## hydroxylated α-cristobalite SiO$_{2}$(101) (4.9 OH/nm², single silanols), etch step (*O)3GeF + H2O(g) → (*O)2GeF(OH) + *OH (H2O breaking the Ge-O back bond; Ge in place of the reacting Si atom), supercell cross-section 1.63 nm²
HSE06-D3(BJ)//r2SCAN+rVV10 with a ωB97M-V cluster correction results
remark: not checked against measurements
pre-reaction adsorption energy (negative = favorable): -0.67 eV
energy change on forming the product from the separated reactants: 0.00 eV

## (010)-oriented β-Ga$_{2}$O$_{3}$ with a hydroxylated surface, 5.8 terminal and 5.8 bridge-bonded OH per nm², reaction O-H* + SnBr4 → O-SnBr3* + HBr (first ligand exchange), periodic surface cell, 1.37 nm²
RPBE//r2SCAN+rVV10 results
remark: not checked against measurements
adsorption energy prior to reaction, negative for binding: 0.10 eV
net reaction energy including product desorption, from separated reactants to separated products: 1.08 eV
best-site reaction energy including product desorption, from separated reactants to separated products (best of the sites found): 0.73 eV
ΔE$_{rxn}$ from the separated reactants to the adsorbed products, prior to desorption: 1.23 eV
E$_{des}$ of the gaseous product: -0.15 eV

## β-ZrF$_{4}$(100) with one extra ZrF$_{4}$ unit, ligand transfer F* + HCl → Cl* + HF, which hands Cl to the added Zr atom (originally bonded to 6 F), 1.54 nm^2 surface supercell
HSE06-D3(BJ)//r2SCAN+rVV10 results
remark: not checked against measurements
pre-reaction adsorption energy, negative for a bound state: -0.54 eV
reaction energy ΔE = E(separated products) − E(separated reactants): 0.30 eV
ΔE$_{rxn}$ (separated reactants → adsorbed products, before desorption): -0.69 eV
desorption energy (E$_{des}$) of the gas-phase product: 1.00 eV

## clean Ge(001)-2×1, strained by −3.0% in its plane, reaction Si2H6(g) → Si2H5* + H* (dissociative adsorption) at the two atoms of one dimer (bare Ge and bare Ge), 2.41 nm² cell
HSE06-D3(BJ)//r2SCAN+rVV10 results
remark: not checked against measurements
adsorption energy prior to reaction, negative for binding: -0.76 eV
E(product) − E(separated reactants): -1.93 eV

## (100)-oriented Si$_{0.5}$Ge$_{0.5}$ with every surface dimer passivated as Si–OH and Ge–H, on alternate sides of the dimer row, etch step (*Ge)(*GeH)(*Si)Si(OH) + HF(g) → (*Ge)(*GeH)(*Si)SiF + H2O(g) (HF replacing OH), central Si, starting bonds to O/Si/Ge/Ge = 1.66/2.36/2.40/2.47 Å, dissociation of the 1.66 Å bond, 1.22 nm² per cell
HSE06-D3(BJ)//r2SCAN+rVV10 results
remark: not checked against measurements; one random arrangement of the alloy
pre-reaction adsorption energy (negative = favorable): -0.64 eV
reaction energy ΔE$_{r}$ (free reactants → free products): -0.36 eV
ΔE (separated reactants → adsorbed products): -0.64 eV
desorption energy of the gas-phase product: 0.28 eV

## β-Si$_{3}$N$_{4}$(0001) surface with 6.0 NH$_{2}$/nm² and 6.0 NH/nm², reaction N-H* + Ta(NMe2)5 → N-Ta(NMe2)4* + HNMe2 (first ligand exchange), periodic surface cell, 1.50 nm²
r2SCAN+rVV10 results
remark: not checked against measurements
adsorption energy prior to reaction, negative for binding: -0.73 eV
net reaction energy including product desorption, from separated reactants to separated products: -0.21 eV
ΔE$_{rxn}$ from the separated reactants to the adsorbed products, prior to desorption: 0.33 eV

## 2×1-reconstructed Si(001), otherwise Br-terminated, reaction AsH3(g) → AsH2* + H* (dissociative adsorption) at the two atoms of one dimer (bare Si and bare Si), periodic surface cell, 2.36 nm²
HSE06-D3(BJ)//r2SCAN+rVV10 results
remark: not checked against measurements
adsorption energy prior to reaction, negative for binding: -1.39 eV
E(product) − E(separated reactants): -2.74 eV

## GaAs(001)-β2(2×4), clean, reaction AsH2C(CH3)3(g) → AsHC(CH3)3* + H* (dissociative adsorption; AsHC(CH3)3 goes to the Ga atom and H to the As atom) at a threefold atom at the trench's edge and the dimer atom that it bears (bare Ga and bare As), periodic surface cell, 2.55 nm²
r2SCAN+rVV10 results
remark: not checked against measurements
adsorption energy prior to reaction, negative for binding: -1.16 eV
E(product) − E(separated reactants): -0.90 eV

## (0001)-oriented α-Al$_{2}$O$_{3}$ with a hydroxylated surface, 15.3 bridge-bonded OH per nm², reaction O-H* + Hf(NEtMe)4 → O-Hf(NEtMe)3* + HNEtMe (first ligand exchange), periodic surface cell, 1.37 nm²
rev-vdW-DF2//r2SCAN+rVV10 results
remark: not checked against measurements
adsorption energy prior to reaction, negative for binding: -1.06 eV
best-site reaction energy including product desorption, from separated reactants to separated products (best of the sites found): -1.91 eV
ΔE$_{rxn}$ from the separated reactants to the adsorbed products, prior to desorption: -0.64 eV

## otherwise clean AlN(10-10), reaction In(CH3)3(g) + NH2* → NH(In(CH3)2)* + CH4(g) (exchange with a surface group; the two bonds swap partners) at a surface Al atom, a neighbouring N bears H, 1.23 nm² cell
RPBE//r2SCAN+rVV10 results
remark: not checked against measurements; the reference surface relaxed to a lower form; the surface rearranged as it relaxed
adsorption energy prior to reaction, negative for binding: -0.90 eV

## a-HfO$_{2}$ surface, OH coverage 6.7 nm⁻², etch step HF(g) → F (on 1 Hf) + H (on 1 O) (HF splitting its H-F bond, starting over Hf and O), 1.19 nm^2 surface supercell
ωB97M-V//r2SCAN+rVV10 results
remark: not checked against measurements; one patch of a glass that a learned potential made
pre-reaction adsorption energy, negative for a bound state: -0.79 eV
energy of the product relative to the separated reactants: -1.00 eV

## clean Ge0.875Sn0.125(001)-2×1, strained to the lattice of Ge (−1.9%), reaction SiH4(g) → SiH3* + H* (dissociative adsorption) at the two atoms of one dimer (bare Ge and bare Ge), 2.56 nm² cell
RPBE//r2SCAN+rVV10 results
remark: not checked against measurements; one random arrangement of the alloy
adsorption energy prior to reaction, negative for binding: 0.18 eV
E(product) − E(separated reactants): -0.80 eV